the product complex of the gas-phase protolysis Cu(dmap)2 + HCOOH → Cu(HCOO)(dmap) + Hdmap, doublet; Hdmap: 1-dimethylamino-2-propanol, dmap: 1-dimethylamino-2-propoxide by ωB97X-D3(BJ) -> interatomic distance R(Cu-N) for the bond cleaved during the reaction 2.10 Å, MBO(Cu–N) for the bond broken during the reaction 0.57, interatomic distance R(H-O) for the bond cleaved during the reaction 1.66 Å, MBO(H–O) for the bond broken during the reaction 0.16, d(Cu–O) for the bond formed by the reaction 1.98 Å, Cu-O MBO (bond formed on reaction) 0.55
ZB InP, substitutional Bi impurity at the In site, in its lowest form at each charge by r²SCAN -> relaxation volume ΔV_rel of the +1 charge state, Fermi energy at the valence band edge 13.6 Å³, Ω_rel for q = +1 with EF at the conduction-band minimum 27.2 Å³, biaxial strain coefficient of the formation energy ((001) plane, tensile strain positive) in charge state +1, Fermi energy at the valence-band maximum -52 meV/%, dE_f/dε (uniaxial stress ∥ [110], tensile ε > 0, q = +1, EF = E_VBM) -26 meV/%
bare m-HfO2(-111) surface, F atom (bonded to C, and to Hf of the surface) of intact adsorbed hexafluorobutadiene, coverage 0.76 per nm² by PBEsol ΔSCF on r2SCAN+rVV10 geometries (remark: not checked against measurements; at best metastable, as a reacted form is lower) -> F 1s XPS chemical shift with respect to the F atom of gas-phase C4F6 that is bound to C and lies 1.31 Å from its non-hydrogen neighbour -3.09 eV
initially bare Ru(0001), then modified (added Cl: 4.0 per nm²), recoil ejection of RuCl from the surface, kick along the outward normal to the group fragment of 1 Ru and 1 Cl as a whole with ligands that it shared with its neighbours, which has 9 Ru-Ru and 2 Cl-Ru bonds to the surface and whose Ru lies 1.95 Å below the highest atom, 0.76 nm² cell at 0 K by r2SCAN molecular dynamics (remark: not checked against measurements) -> outward kinetic energy left to the fragment of 1 Ru and 1 Cl once it has escaped (estimated after a recoil of 9.425 eV) 0.31 eV, outward kinetic energy left to the fragment of 1 Ru and 1 Cl once it has escaped (estimated after a recoil of 12.53 eV) 3.53 eV
single Se atom on suspended graphene containing a 21.8° pentagon-heptagon tilt grain boundary by r2SCAN+rVV10 (remark: r2SCAN+rVV10 missed the one such barrier measured; bonds of the sheet break open; the atom probably desorbs more easily than it passes) -> penetration barrier through the sheet from the landing site 6.96 eV
elementary step Ni(CH2CHCH2)2* → Ni(CH2CHCH2)(CH2CHCH)* + H* on NiSi(111) (Ni/Si termination, Cl precoverage 5.2 nm⁻²), 1.16 nm² cell by harmonic transition-state theory on RPBE//rev-vdW-DF2 (remark: the layer rearranges into a higher form than its reference, and a lower one may exist; the barrier may be too high, as the path starts above the reactants' lowest state; the search may have missed a lower arrangement of the layer; may be too fast, as any rise to the separated fragments isn't counted; the reactant is unbound in this method, so this means little) -> log10(kf/s⁻¹) at 200 °C -0.1, log10(kf/s⁻¹) at 300 °C 2.1, log10(kf/s⁻¹) at 400 °C 3.6
added helium atom in amorphous Ta2N, in one cell, at the highest saddle of the easiest endless path, with nearby atoms Ta 1.90, Ta 2.00, Ta 2.30 Å away by r²SCAN (remark: a learned potential made the glass; no mode is imaginary here, as the unstable one also moves the host) -> lowest of the three normal-mode frequencies of helium in a rigid host 183 cm⁻¹, middle of the three He normal-mode frequencies in a rigid host 598 cm⁻¹, ν_max of the three He modes (host fixed) 808 cm⁻¹
diamond-cubic Ge [Fd-3m], Ga on Ge's site next to N on Ge's site, in its lowest form at each charge by DD-r2SCAN -> relaxation volume ΔV_rel of the -2 charge state, Fermi energy at the valence band edge -17.0 Å³, Ω_rel for q = -2 with EF at the conduction-band minimum -32.5 Å³, lowest (most negative or least positive) strain derivative of the formation energy among defect orientations, (001) biaxial tension, charge state -2, Fermi level at the valence band maximum 91 meV/%, maximum dE_f/dε over defect orientations for biaxial tensile strain in the (001) plane, q = -2, EF at the VBM 124 meV/%, strain sensitivity of the defect formation energy under [110] uniaxial tensile stress, signed minimum over orientations (q = -2, Fermi level at VBM) -24 meV/%, max ∂E_form/∂ε for [110] uniaxial stress, tension positive, maximum taken over orientations, charge state q = -2, εF = VBM 121 meV/%